Relaxed structures from a DFT study of Nb on Hf's site near the interface of amorphous HfO2 on amorphous SiO2

They can include metastable forms and reference structures, such as a clean host or a free molecule. Learned potentials proposed many of the starting structures, and made any amorphous part.

A periodic cell (Hf79NbO300Si70, charge -1), relaxed in HSE06:
450
Lattice="11 11 0 -11 11 0 0 0 24.3671" pbc="T T T"
O 7.058 14.726 0.007
Hf -2.938 7.385 0.114
O -4.043 14.649 0.061
Hf -7.65 10.842 0.206
Si -3.032 13.382 0.179
Si 8.058 13.454 0.182
Hf -3.214 18.358 0.292
O 0.617 8.951 0.459
O 1.068 14.456 0.487
O 1.255 3.325 0.619
O 0.886 19.826 0.704
Hf -6.675 7.673 0.877
O 7.099 12.33 0.914
O -3.938 12.248 0.961
O -1.658 2.89 1.103
Hf 4.106 7.562 1.068
O -1.738 13.862 1.062
Hf -0.512 15.733 1.141
Hf -0.356 4.706 1.208
O -4.754 8.031 1.187
O -9.293 11.389 1.282
O 6.007 7.847 1.357
O -2.048 8.682 1.433
O 1.99 11.192 1.402
O -2.263 5.87 1.505
Hf -3.687 10.073 1.515
Hf -0.017 10.568 1.485
O -2.406 16.863 1.542
O -2.117 19.73 1.471
Hf -0.076 21.549 1.478
Hf 7.388 10.251 1.571
O 4.175 12.207 1.58
O -7.52 9.362 1.833
O -6.965 11.943 1.862
Hf 2.355 13.314 1.933
O -1.922 11.136 1.995
O 9.088 11.234 2.004
Hf -8.682 13.197 2.117
O 0.602 16.965 2.253
O 0.633 5.904 2.405
O 3.422 17.782 2.441
O 3.325 6.437 2.546
O 3.038 8.814 2.453
O 4.194 14.506 2.547
O -6.814 14.361 2.585
Hf -5.309 12.941 2.738
Hf 5.689 13.075 2.713
O 5.812 10.921 2.76
O 0.21 12.418 2.764
O 0.171 1.387 2.94
Hf 3.681 10.628 2.9
O -5.151 10.8 2.944
O 7.388 14.107 2.947
O 0.199 9.112 2.994
O -3.608 14.03 2.996
O 0.14 20.213 3.037
Hf -1.735 1.982 3.149
Hf -1.745 12.908 3.065
Hf -3.084 5.05 3.222
O -1.188 15.182 3.197
Hf 1.577 18.693 3.174
O -1.189 4.163 3.27
O 1.517 14.563 3.3
Hf -3.122 15.979 3.303
Hf -1.635 8.278 3.408
O -3.439 9.157 3.353
O 7.506 9.322 3.417
O 1.528 3.475 3.47
Hf 1.666 7.653 3.467
Hf -7.265 10.482 3.492
Hf -1.724 19.374 3.466
O -5.005 5.571 3.637
O 2.689 12.21 3.726
Hf 4.014 16.211 3.688
O -5.023 16.53 3.693
Hf 4.024 5.049 3.78
O -8.424 12.047 3.926
O -2.81 11.621 4.34
O 8.136 11.71 4.332
Hf 0.396 16.04 4.285
Hf 0.382 4.974 4.421
O -2.69 6.697 4.386
O -8.256 8.805 4.413
O -2.7 17.765 4.356
O -0.112 18.145 4.377
O -0.17 7.054 4.47
O 2.185 17.044 4.563
O 2.177 5.928 4.738
O 5.451 12.587 4.659
O -5.615 12.689 4.669
O 4.387 10.014 4.755
Hf 6.409 10.304 4.801
Hf 1.2 13.019 4.847
Hf -4.329 10.125 4.868
Hf 1.138 1.964 5.033
O -0.961 13.362 5.072
O -0.984 2.36 5.172
O 2.122 8.652 5.16
O -6.326 10.188 5.217
O -1.63 9.099 5.301
O 3.92 14.908 5.284
O 0.32 11.221 5.435
O -7.099 14.88 5.435
O -3.329 15.495 5.442
O -1.643 20.131 5.362
O -3.368 4.433 5.464
O -4.866 8.199 5.468
O 6.095 8.317 5.469
O 4.476 6.357 5.588
O 4.474 17.316 5.557
Hf -4.453 6.249 5.707
O -10.725 11.181 5.715
O 1.293 14.899 5.741
Hf -4.458 17.388 5.681
O 1.278 3.835 5.901
Hf 9.16 11.284 6.03
Hf -1.723 11.35 6.015
O -0.801 16.319 5.986
O -0.831 5.277 6.12
Hf -6.898 8.389 6.131
Hf 4.035 8.43 6.127
Hf -1.157 18.31 6.222
Hf -1.198 7.296 6.258
Hf 4.458 13.221 6.314
Hf -6.527 13.178 6.389
O 2.455 12.664 6.497
Hf -1.886 14.624 6.519
Hf -1.943 3.597 6.594
O 7.237 10.675 6.611
O -8.553 12.61 6.648
Hf 2.752 16.137 6.576
Hf 2.762 5.152 6.664
Hf 0.994 9.873 6.723
O -3.627 10.64 6.689
O -2.975 6.794 7.095
O -2.561 12.826 7.1
O 8.384 12.794 7.138
O -2.944 17.834 7.073
O 0.469 19.044 7.13
O 0.43 7.949 7.234
Hf 0.804 21.087 7.265
O -8.238 9.702 7.359
O 2.849 9.731 7.362
O 3.153 18.011 7.434
O 3.196 7 7.543
O -6.076 11.528 7.544
O 4.884 11.538 7.454
O -1.029 10.214 7.573
O -5.042 13.851 7.619
O 5.923 13.872 7.588
O 9.781 10.344 7.774
O -5.927 8.725 7.893
O 5.074 8.748 7.88
O 3.424 14.657 7.894
O 3.45 3.648 7.999
O 0.047 14.023 7.968
O 1.254 16.517 7.993
O 0.004 3.019 8.07
O 1.288 5.477 8.105
O -5.179 5.753 8.076
O -5.164 16.749 8.103
Hf -4.169 11.943 8.211
Hf 6.762 11.974 8.197
O 1.016 11.275 8.331
Hf 1.796 13.096 8.43
O -2.147 15.266 8.41
Hf 1.842 2.242 8.523
O -2.221 4.202 8.519
O -10.11 11.456 8.728
Hf 1.685 18.413 8.779
Hf 1.683 7.404 8.855
Hf -6.96 10.328 8.95
Hf 4.027 10.332 8.948
Hf -3.194 17.009 8.942
Hf -3.223 6.001 8.966
Hf 5.095 14.996 9.22
Hf -0.141 15.608 9.194
Hf -0.177 4.609 9.264
O -1.232 6.454 9.299
Hf -6.096 7.358 9.342
Hf 4.901 7.354 9.293
Hf -5.848 14.98 9.26
O -1.195 17.475 9.262
Hf -0.702 10.655 9.508
O -7.661 12.251 9.519
O 3.345 12.261 9.489
O -4.884 10.42 9.574
O 6.111 10.446 9.555
O -2.529 12.056 9.588
O 8.425 12.121 9.632
O 0.43 19.938 9.564
O -7.803 8.474 9.667
O 3.199 8.504 9.682
O 0.459 8.9 9.703
Hf 10.084 10.823 9.743
O -4.069 7.564 9.824
O 6.939 7.578 9.791
O 3.802 16.766 9.908
O 3.813 5.781 9.964
O 5.968 13.188 10.031
O -5.014 13.167 10.068
O -4.149 4.608 10.197
O 1.43 14.559 10.232
O -4.057 15.566 10.166
O 1.401 3.53 10.313
O 1.069 6.264 10.547
Hf -2.989 13.818 10.546
O 1.093 17.275 10.48
O -1.913 9.26 10.561
O 9.069 9.261 10.634
Hf 7.985 13.907 10.555
O 0.1 11.974 10.713
O -1.137 14.641 10.831
O -1.154 3.699 10.918
Hf -0.613 7.647 10.929
Hf -0.578 18.671 10.874
Hf -3.897 9.348 10.952
Hf 7.056 9.338 10.956
O -6.985 14.617 11.022
O 4.017 14.63 11.004
O -0.198 0.918 11.174
O -5.861 8.331 11.295
O 5.147 8.326 11.271
O -7.092 10.572 11.267
O 3.928 10.58 11.262
Hf 2.616 5.056 11.45
Hf -6.785 12.65 11.402
Hf 4.245 12.658 11.371
Hf 2.599 16.042 11.424
Hf 0.325 13.567 11.773
Hf 0.284 2.622 11.919
O -1.996 17.63 11.904
O -2.027 6.618 11.962
Si -6.802 9.297 12.21
Si 4.199 9.287 12.187
O -3.653 10.838 12.18
O 7.341 10.858 12.151
O 2.416 12.892 12.306
O -8.614 12.873 12.373
O -3.084 13.358 12.415
O 7.879 13.405 12.416
O 0.316 7.971 12.603
O 0.366 18.931 12.559
O 5.466 12.55 12.906
O -5.529 12.553 12.905
O 1.018 15.292 12.923
O 1.01 4.377 12.993
O 3.516 5.897 13
O -3.735 8.208 12.983
O 7.279 8.194 12.967
O -8.056 8.7 13.038
O 2.938 8.666 12.982
Si -3.974 12.15 13.044
Si 7.029 12.164 13.032
O 3.468 16.87 13.015
Si -2.582 18.053 13.319
Si -2.613 7.063 13.369
O -5.794 9.745 13.431
O 5.222 9.714 13.408
O 0.304 12.806 13.635
O 0.341 1.953 13.811
Si 1.851 12.412 13.775
O 2.034 10.85 13.934
Si -9.154 12.413 13.865
O -9.114 10.834 14
Si 0.034 7.67 14.146
Si -4.838 8.665 14.137
Si 6.196 8.665 14.139
Si 0.076 18.601 14.098
O -3.3 5.873 14.207
O -1.361 15.144 14.236
O -3.266 16.868 14.168
O -1.567 7.832 14.349
Si 2.317 9.343 14.332
O -1.522 18.795 14.301
O -1.344 4.198 14.391
Si 0.253 4.622 14.446
Si 4.35 6.046 14.361
O -5.65 7.304 14.372
O 5.393 7.307 14.432
Si -8.703 9.35 14.387
Si 0.234 15.541 14.362
Si 4.322 17.033 14.366
O -3.529 11.891 14.578
O 7.509 11.895 14.557
O -5.901 15.623 14.596
O 5.072 15.611 14.619
O 0.439 17.119 14.579
O 0.418 6.206 14.656
O 0.971 8.705 14.944
O -8.164 13.074 14.934
O 2.734 13.178 14.87
O 0.997 19.598 14.957
Si -2.57 15.766 15.135
Si -2.611 4.809 15.219
O -3.965 9.361 15.306
O 7.103 9.378 15.278
O 3.406 9.298 15.517
O -7.638 9.374 15.601
O 3.471 6.285 15.718
Si 7.76 10.833 15.724
O -3.784 3.828 15.797
O 0.797 3.995 15.831
Si -3.387 10.836 15.766
O -3.753 14.833 15.759
O 0.685 14.859 15.757
O 3.519 17.313 15.767
Si -5.369 14.934 15.964
Si 5.59 14.894 15.98
O 9.321 10.884 16.213
O 4.902 13.442 16.25
O -6.008 13.477 16.269
O -1.874 10.879 16.367
Si -7.542 13 16.416
Si 3.343 13.006 16.352
O -1.813 16.441 16.392
O -1.955 5.596 16.468
O 0.41 1.522 16.714
O 0.226 12.456 16.84
O 3.027 11.516 16.858
Si 3.373 9.96 16.981
O -4.321 11.274 17.003
O -7.781 11.544 17.047
Si 0.979 3.014 17.09
Si -7.657 9.95 17.105
O 6.968 11.257 17.054
Si 0.842 13.958 17.082
Si 4.164 6.2 17.183
O 5.042 15.776 17.242
O -5.921 15.85 17.203
Si 4.297 17.224 17.194
Si 10.155 11.707 17.348
O 2.443 13.918 17.349
O 2.575 2.972 17.363
O -5.462 7.252 17.352
O 5.222 7.385 17.489
Si -1.038 11.68 17.506
O 4.815 9.93 17.604
O -6.263 9.68 17.815
O 2.414 9.089 17.934
Si -2.09 16.75 17.944
O -8.705 9.122 18.017
O -1.742 1.853 18.089
Si -2.004 5.767 18.062
O -3.434 17.57 18.054
Si -4.875 10.352 18.185
Si 6.208 10.385 18.155
O 3.021 6.456 18.302
O -1.907 12.839 18.264
O 0.103 14.505 18.428
O 3.249 17.608 18.36
O 0.246 3.466 18.471
O -3.248 6.605 18.543
O -3.923 9.08 18.485
O 10.723 10.727 18.517
O -0.87 17.599 18.539
O -0.693 6.536 18.586
Si 6.411 7.51 18.575
Si -4.488 7.566 18.602
O 6.975 9.022 18.571
O -2.213 4.329 18.741
O -0.594 10.666 18.691
O -2.333 15.384 18.76
Si -1.244 3.091 19.012
Si 2.627 7.886 19
Si -1.359 14.149 19.057
Si 2.592 18.919 19.074
O -5.054 11.245 19.496
O 6.014 11.292 19.461
O 1.238 18.445 19.749
O 1.271 7.706 19.788
Si -0.252 7.276 19.948
O 8.621 10.987 19.923
Si -0.342 18.288 19.89
O -5.179 7.278 20.03
Si 10.086 10.344 19.962
O 5.953 7.043 20.06
O 3.739 8.353 20.09
O -0.996 19.749 20.107
Si -1.109 10.242 20.173
O -7.45 8.489 20.265
O -1.083 8.635 20.264
O -2.614 10.752 20.433
Si 7.207 11.43 20.522
O -1.344 2.815 20.617
Si -4.005 11.517 20.674
O -1.372 13.936 20.677
O -3.812 13.102 20.762
O 7.199 12.97 20.945
Si 4.736 7.492 21.035
Si -6.321 7.67 21.091
O -0.385 6.247 21.192
O 10.905 10.983 21.207
O -0.709 17.361 21.162
O -0.186 10.958 21.3
Si -2.622 2.832 21.623
O 3.899 6.239 21.608
Si -2.695 13.88 21.623
O 6.996 10.417 21.726
O 3.938 17.366 21.676
O -3.224 4.297 21.912
O -4.678 11.012 22.038
O -3.298 15.322 21.997
O 5.338 8.418 22.229
O -5.598 8.553 22.254
O 1.029 13.035 22.469
O 5.18 15.284 22.633
O 0.937 1.928 22.67
Si -0.21 6.709 22.742
O 1.156 7.646 22.699
Si -10.6 11.388 22.687
Si 0.467 11.505 22.664
O -5.903 15.231 22.714
O 2.534 15.306 22.71
Si -0.586 17.801 22.724
O 0.783 18.735 22.691
O 2.514 4.155 22.752
Si 3.789 5.186 22.848
Si 6.094 9.719 22.815
Si 3.881 16.239 22.841
O 1.774 10.445 22.923
Si -4.849 9.769 23.019
O -9.282 10.368 23.006
O -2.494 13.07 23.029
Si -4.308 4.652 23.077
O 8.667 13.128 23.067
O -1.505 7.528 23.171
Si -4.402 15.608 23.158
O -1.861 18.61 23.225
O 5.007 10.802 23.334
Si 1.853 14.041 23.448
Si 1.961 2.851 23.539
O -4.165 6.179 23.477
Si 1.612 8.888 23.612
O -4.309 17.129 23.58
Si 1.545 19.779 23.616
O -0.415 16.533 23.723
O -0.108 5.476 23.794
O -7.85 8.648 23.816
O -3.477 9.372 23.774
O 10.447 11.03 23.912
O -0.355 11.391 24.015
O 3.164 8.866 24.116
O 7.08 9.389 24.054
O -7.867 12.858 24.057
O 3.768 6.033 24.209
O 2.977 13.13 24.184
O -5.726 10.289 24.286
Nb 3.437 11.096 24.291
O 3.962 16.983 24.258

A periodic cell (Hf79NbO300Si70, charge -2, net moment 1 μB), relaxed in HSE06:
450
Lattice="11 11 0 -11 11 0 0 0 24.3671" pbc="T T T"
Nb 3.519 11.03 0.025
O 7.05 14.763 0.021
Hf -2.942 7.379 0.132
O -4.01 14.664 0.072
Hf -7.676 10.822 0.208
Si -3.021 13.377 0.192
Si 8.025 13.466 0.176
Hf -3.036 18.371 0.181
O 0.684 8.988 0.485
O 1.122 14.414 0.491
O 1.246 3.308 0.604
O 0.8 19.815 0.579
Hf -6.677 7.671 0.884
O 7.084 12.368 0.944
O -3.945 12.25 0.967
O -1.661 2.886 1.063
Hf 4.198 7.66 1.064
O -1.721 13.836 1.075
Hf -0.354 4.694 1.199
O -4.763 8.033 1.212
O 6.151 8.071 1.232
O -9.339 11.347 1.244
Hf -0.443 15.682 1.154
O -2.062 8.659 1.45
Hf 7.246 10.149 1.427
O -2.051 19.723 1.433
Hf -0.155 21.498 1.402
O -2.257 5.856 1.498
Hf -3.682 10.067 1.53
Hf 0.031 10.609 1.5
O 1.994 11.297 1.478
O -2.331 16.835 1.488
O 4.227 12.259 1.614
O -7.573 9.331 1.851
O -7.001 11.915 1.871
Hf 2.46 13.364 1.905
O -1.92 11.121 1.987
O 9.02 11.183 1.956
Hf -8.74 13.142 2.105
O 0.624 16.965 2.255
O 0.666 5.888 2.384
O 3.404 6.479 2.531
O 3.049 8.822 2.455
O 3.437 17.772 2.451
O -6.826 14.346 2.577
O 4.244 14.543 2.557
Hf -5.332 12.935 2.727
Hf 5.736 13.051 2.715
O 5.807 10.907 2.761
O 0.157 1.379 2.892
Hf 3.649 10.663 2.9
O -5.167 10.787 2.94
O 0.154 12.368 2.88
O 0.216 9.118 2.993
O -3.638 14.036 2.98
O 7.422 14.121 2.962
O 0.166 20.191 2.991
Hf -1.753 1.928 3.086
Hf -1.77 12.888 3.081
O -1.168 4.157 3.249
Hf -3.055 5.049 3.23
O -1.191 15.17 3.206
Hf -3.108 15.981 3.227
Hf 1.59 18.684 3.19
O 7.493 9.296 3.34
O 1.479 14.567 3.257
Hf 1.691 7.646 3.437
Hf -1.611 8.3 3.418
O -3.425 9.171 3.378
Hf -1.726 19.389 3.43
O 1.514 3.442 3.462
Hf -7.28 10.465 3.499
O -5.011 16.556 3.629
Hf 4.039 5.051 3.743
O -4.975 5.593 3.651
Hf 4.047 16.222 3.702
O 2.72 12.286 3.754
O -8.457 12.012 3.925
O 8.142 11.685 4.314
Hf 0.4 16.037 4.281
O -2.689 17.756 4.305
Hf 0.396 4.965 4.396
O -2.665 6.709 4.399
O -0.153 7.044 4.45
O -8.257 8.789 4.441
O -2.825 11.615 4.355
O -0.105 18.147 4.377
O 2.194 17.036 4.574
O 2.202 5.909 4.703
Hf 6.425 10.282 4.75
O 5.482 12.575 4.669
O -5.622 12.669 4.666
O 4.402 10.005 4.764
Hf 1.181 13.013 4.811
Hf -4.343 10.139 4.874
Hf 1.123 1.958 5.029
O -0.998 13.357 5.095
O -0.99 2.339 5.154
O 2.127 8.631 5.154
O -6.34 10.185 5.227
O -1.584 9.102 5.319
O 3.93 14.91 5.292
O -1.66 20.129 5.339
O 6.118 8.311 5.443
O -7.074 14.881 5.424
O -3.352 15.491 5.4
O -3.356 4.44 5.47
O -4.862 8.208 5.476
O 0.32 11.227 5.462
O 4.497 6.35 5.571
O 4.49 17.317 5.568
Hf -4.444 17.387 5.612
Hf -4.437 6.258 5.705
O -10.729 11.166 5.705
O 1.294 14.89 5.726
O 1.29 3.829 5.888
Hf 9.152 11.284 6.014
Hf -1.722 11.356 6.03
O -0.812 16.31 5.979
O -0.816 5.263 6.102
Hf -6.894 8.38 6.136
Hf 4.048 8.432 6.107
Hf -1.187 7.278 6.241
Hf -1.165 18.308 6.197
Hf 4.452 13.2 6.287
Hf -6.527 13.177 6.384
O 2.45 12.656 6.495
Hf -1.927 14.63 6.489
Hf -1.93 3.586 6.577
Hf 2.776 5.145 6.642
O 7.23 10.675 6.591
O -8.553 12.604 6.64
Hf 2.749 16.127 6.573
Hf 0.994 9.859 6.719
O -3.628 10.632 6.697
O -2.955 17.806 7.048
O -2.959 6.793 7.099
O -2.576 12.829 7.112
O 8.381 12.791 7.131
O 0.454 19.036 7.124
O 0.428 7.938 7.244
O 2.854 9.721 7.345
Hf 0.796 21.078 7.255
O -8.247 9.686 7.373
O 3.153 18.001 7.436
O 3.2 6.985 7.534
O -6.08 11.524 7.55
O 4.873 11.53 7.457
O -1.029 10.226 7.591
O -5.044 13.845 7.624
O 5.911 13.857 7.578
O 9.776 10.332 7.763
O -5.927 8.72 7.9
O 5.077 8.736 7.872
O 3.415 14.656 7.9
O 3.451 3.64 7.993
O 0.055 14.003 7.982
O 1.245 16.515 7.989
O 0.009 3.007 8.06
O 1.292 5.459 8.094
O -5.175 5.748 8.08
O -5.187 16.729 8.141
Hf -4.169 11.934 8.215
Hf 6.756 11.958 8.174
O 1.04 11.242 8.356
Hf 1.803 13.079 8.406
O -2.146 15.262 8.394
Hf 1.843 2.232 8.513
O -2.212 4.196 8.506
O -10.117 11.45 8.718
Hf 1.687 7.379 8.85
Hf 1.683 18.412 8.772
Hf 4.018 10.326 8.936
Hf -3.204 16.993 8.927
Hf -3.22 5.989 8.962
Hf -6.963 10.318 8.951
Hf 5.092 14.98 9.208
Hf -0.146 15.595 9.183
Hf -0.173 4.596 9.258
O -1.23 6.437 9.313
Hf -6.091 7.348 9.345
Hf 4.895 7.346 9.285
Hf -5.851 14.974 9.259
O -1.211 17.461 9.276
O 6.105 10.435 9.547
Hf -0.686 10.631 9.524
O -7.668 12.24 9.521
O 3.347 12.259 9.491
O -4.882 10.407 9.579
O -2.537 12.04 9.598
O 8.42 12.104 9.62
O 0.423 19.931 9.56
O -7.801 8.462 9.675
O 3.194 8.497 9.672
O 0.462 8.872 9.724
Hf 10.077 10.811 9.73
O -4.063 7.555 9.825
O 6.936 7.566 9.787
O 3.805 16.759 9.909
O 3.788 5.785 9.978
O 5.964 13.18 10.028
O -5.023 13.155 10.075
O -4.146 4.594 10.188
O 1.426 14.563 10.243
O -4.05 15.547 10.166
O 1.399 3.514 10.316
O 1.062 6.231 10.539
Hf 7.98 13.891 10.539
O 1.094 17.28 10.477
O -1.902 9.242 10.586
O 9.062 9.252 10.627
Hf -2.99 13.802 10.55
O 0.083 11.961 10.739
O -1.144 14.634 10.829
O -1.155 3.679 10.91
Hf -0.61 7.614 10.941
Hf 7.049 9.331 10.943
Hf -0.585 18.662 10.87
Hf -3.89 9.339 10.951
O -6.985 14.614 11.028
O 4.011 14.624 11.002
O -0.203 0.898 11.168
O -5.851 8.322 11.3
O 5.141 8.321 11.274
O -7.088 10.564 11.27
O 3.918 10.575 11.258
Hf -6.782 12.644 11.395
Hf 4.234 12.654 11.365
Hf 2.596 16.041 11.414
Hf 2.609 5.045 11.453
Hf 0.323 13.569 11.77
Hf 0.278 2.602 11.914
O -1.996 17.634 11.925
O -2.043 6.597 11.963
O 7.329 10.848 12.146
Si -6.796 9.288 12.208
Si 4.192 9.286 12.183
O -3.662 10.827 12.188
O 2.408 12.872 12.317
O -8.616 12.869 12.367
O -3.093 13.35 12.421
O 7.876 13.394 12.403
O 0.344 7.851 12.623
O 0.36 18.94 12.557
O -5.539 12.544 12.912
O 5.457 12.548 12.9
O 1.011 15.3 12.922
O 0.982 4.343 13.021
O 3.486 5.891 13.021
O -3.725 8.202 12.996
O 7.27 8.2 12.977
O -8.052 8.684 13.03
O 2.929 8.673 12.984
Si -3.983 12.142 13.047
Si 7.018 12.159 13.02
O 3.467 16.862 13.015
Si -2.585 18.068 13.333
Si -2.617 7.042 13.374
O -5.795 9.735 13.436
O 5.207 9.72 13.408
O 0.29 12.828 13.641
O 0.336 1.907 13.807
Si 1.827 12.399 13.78
O 1.954 10.83 13.946
Si -9.146 12.409 13.859
O -9.049 10.835 14.015
Si -4.837 8.656 14.142
Si 6.179 8.67 14.139
Si 0.073 18.613 14.095
O -3.314 5.859 14.215
Si 0.047 7.594 14.169
O -1.37 15.157 14.242
O -3.271 16.889 14.191
Si 2.297 9.333 14.336
O -1.524 18.817 14.31
O -1.375 4.166 14.409
Si 4.33 6.053 14.373
O -5.646 7.293 14.371
O 5.371 7.315 14.432
O -1.555 7.788 14.353
Si -8.684 9.337 14.384
Si 0.228 15.55 14.358
Si 4.319 17.027 14.365
Si 0.228 4.562 14.477
O 7.489 11.897 14.549
O -3.54 11.888 14.584
O -5.908 15.636 14.605
O 5.06 15.602 14.629
O 0.429 17.129 14.578
O 0.411 6.141 14.73
O -8.181 13.11 14.928
O 2.723 13.142 14.881
O 0.977 8.648 14.951
O 1.001 19.609 14.95
Si -2.574 15.778 15.144
Si -2.632 4.797 15.234
O -3.969 9.358 15.314
O 7.075 9.385 15.286
O 3.391 9.321 15.518
O -7.616 9.33 15.598
O 3.469 6.292 15.744
Si 7.729 10.842 15.721
O -3.805 3.821 15.819
Si -3.393 10.834 15.771
O -3.757 14.841 15.763
O 0.682 14.869 15.754
O 3.518 17.317 15.766
O 0.737 3.886 15.855
Si -5.371 14.947 15.969
Si 5.57 14.888 15.995
O 9.285 10.897 16.22
O 4.885 13.436 16.264
O -6.016 13.492 16.269
O -1.879 10.881 16.369
Si -7.546 13.007 16.401
Si 3.328 12.996 16.366
O -1.82 16.444 16.408
O -1.975 5.589 16.481
O 0.382 1.425 16.85
O 0.214 12.465 16.835
O 3.015 11.515 16.899
Si 3.37 9.959 16.993
O -4.323 11.275 17.012
O -7.755 11.533 16.992
Si 0.952 2.94 17.134
Si -7.637 9.945 17.084
O 6.948 11.282 17.054
Si 0.831 13.967 17.078
Si 4.172 6.208 17.205
O -5.916 15.857 17.215
Si 4.296 17.234 17.193
O -5.447 7.244 17.347
O 2.43 13.924 17.35
O 5.02 15.776 17.253
O 2.553 2.93 17.382
Si 10.072 11.651 17.43
O 5.228 7.395 17.508
Si -1.047 11.688 17.507
O 4.82 9.927 17.597
O -6.255 9.675 17.819
O 2.425 9.076 17.948
O -8.704 9.162 18.008
Si -2.097 16.757 17.958
Si -2.006 5.758 18.075
O -3.441 17.578 18.076
O -1.785 1.805 18.21
Si -4.869 10.35 18.195
Si 6.203 10.404 18.161
O 3.041 6.456 18.337
O -1.917 12.851 18.258
O 0.094 14.515 18.424
O 3.25 17.644 18.351
O 0.231 3.435 18.503
O -3.916 9.077 18.485
O -0.881 17.62 18.54
O -0.691 6.527 18.591
O -3.245 6.599 18.566
Si 6.417 7.535 18.593
Si -4.484 7.564 18.606
O 6.988 9.047 18.566
O 10.452 10.591 18.595
O -2.215 4.317 18.748
O -0.601 10.678 18.693
O -2.335 15.394 18.779
Si 2.64 7.888 19.03
Si -1.254 3.082 19.063
Si -1.364 14.152 19.063
Si 2.596 18.958 19.064
O -5.056 11.24 19.508
O 5.988 11.313 19.454
O 1.228 18.505 19.71
O 1.274 7.699 19.799
Si -0.329 18.254 19.907
O -5.188 7.287 20.027
Si -0.252 7.276 19.952
O 5.967 7.095 20.087
O 3.741 8.375 20.121
Si 9.943 10.258 20.101
Si -1.111 10.248 20.177
O -7.451 8.51 20.265
O -1.082 8.638 20.251
O 8.449 10.803 20.336
O -1.047 19.659 20.267
O -2.622 10.746 20.432
Si 7.045 11.527 20.638
O -1.312 2.867 20.676
Si -4.008 11.515 20.688
O -1.368 13.92 20.677
O -3.811 13.1 20.774
O 7.22 13.109 20.789
Si 4.763 7.557 21.08
Si -6.327 7.68 21.092
O -0.559 17.213 21.124
O -0.396 6.252 21.196
O 10.903 10.99 21.181
O -0.2 10.965 21.304
Si -2.639 2.887 21.616
Si -2.684 13.87 21.634
O 3.942 6.305 21.678
O 3.93 17.375 21.668
O -3.214 4.355 21.941
O 6.399 10.931 21.966
O -3.264 15.322 22.006
O -4.679 11.014 22.054
O 5.397 8.52 22.226
O -5.604 8.563 22.252
O 1.053 13.019 22.451
O 0.994 1.942 22.62
Si -10.576 11.409 22.649
O 5.179 15.301 22.627
O 0.954 18.608 22.631
Si -0.218 6.712 22.748
O 1.133 7.653 22.713
Si 0.504 11.484 22.66
O -5.862 15.26 22.721
O 2.538 15.299 22.695
Si -0.394 17.646 22.683
O 2.567 4.193 22.808
Si 3.87 16.244 22.833
Si 3.845 5.228 22.904
O -9.282 10.352 22.946
O 1.789 10.415 22.869
Si 6.171 9.726 22.984
Si -4.858 9.77 23.036
O -2.492 13.058 23.039
O 8.565 13.118 23.037
Si -4.32 4.685 23.093
O -1.521 7.52 23.179
Si -4.361 15.629 23.171
O -1.656 18.471 23.169
Si 1.896 14.005 23.435
Si 1.989 2.862 23.535
O -4.21 6.214 23.495
Si 1.642 8.897 23.607
O -4.255 17.152 23.582
Si 1.561 19.759 23.552
O -0.26 16.399 23.7
O -0.113 5.468 23.785
O -7.841 8.674 23.827
O 7.532 9.317 23.754
O -3.486 9.369 23.789
O 10.448 11.097 23.861
O 3.204 8.786 24.048
O -0.314 11.395 24.02
O -7.863 12.847 24.065
O 3.027 13.11 24.147
O 3.938 16.994 24.249
O 3.881 6.057 24.274
O -5.738 10.284 24.301
O 5.415 10.35 24.272
